formula & space group & case & functional & remark & result \\
\hline
TaYMgSrO$_6$ & F$\bar{4}$3m, #216 & - & HSE06 & doubtful: two programs disagree under PBEsol & conduction-band effective mass 1.06 m_e \\
Pd$_4$Co$_3$Fe$_8$Mn & P4mm, #99 & - & PET-OMat-S (machine-learned potential) & - & min. optical phonon freq. at Γ (imag. as negative) 39.04 1/cm \\
PtFeTaTi & F$\bar{4}$3m, #216 & - & HSE06 & doubtful & theoretical bandgap energy 0.00 eV \\
CaPbSeS & P4mm & - & PBEsol & - & conduction-band effective mass 0.12 m_e \\
ordered Cd$_{0.5}$Hg$_{0.5}$S & Pna2$_1$, #33 & ε$_{biax}$ = -0.75% in the (001) plane & HSE06 & - & theoretical bandgap energy 1.28 eV \\
V4C3O & R-3m & - & HSE06 & - & theoretical bandgap energy 0.00 eV \\
Pb$_2$GeZnTe$_4$ & Cmmm, #65 & - & PET-OMat-S (machine-learned potential) & - & min. optical phonon freq. at Γ (imag. as negative) -98.97 1/cm \\
Bi$_2$LaO$_4$Cl & P4/mmm, #123 & - & r2SCAN+rVV10 & - & conduction-band effective mass 0.29 m_e \\
Sn$_2$Cu$_3$Pd$_4$ & C2/m, #12 & - & HISS & - & mean atomic volume 15.0 Å³/atom \\
CoAl2Si2 & C2/m & - & LDA & doubtful: it includes the strain energy of another functional's geometry & enthalpy of formation -0.36 eV/atom \\
Mo$_2$Ta$_3$Nb$_4$ & P$\bar{3}$m1, #164 & - & HSE06 & doubtful & near-Fermi-level density of states (DOS, window half-width ≈ 0.2 eV) 0.877 states/eV per atom \\
Zr$_3$S$_2$Se$_2$Te$_2$ & P$\bar{3}$m1, #164 & ε$_{biax}$ = -2% in the (0001) plane & r2SCAN+D3(BJ) & - & length of lattice vector a 3.732 angstrom; c 19.06 angstrom; crystallographic density D$_x$ 5.426 g cm⁻³; mean nearest-neighbor separation 2.665 angstrom; minimum first-shell distance around S 2.535 angstrom; longest S–X distance (X = first-shell neighbor) 2.535 angstrom \\
Cu$_3$Ti$_5$ & P4/mmm, #123 & - & PBEsol & - & min. optical phonon freq. at Γ (imag. as negative) 84.99 1/cm \\
GaLuB$_2$O$_6$ & R$\bar{3}$, #148 & - & TASK & - & hole eff. mass (directional harmonic avg.) 1.820 m_e \\
Mo$_6$NbTi & P4/mmm, #123 & applied [110]–[001] shear of +1.5% & PBEsol & - & theoretical bandgap energy 0.00 eV \\
Ta4FeIr3 & I4/mmm & - & PBEsol & - & min. optical phonon freq. at Γ (imag. as negative) 91.69 1/cm \\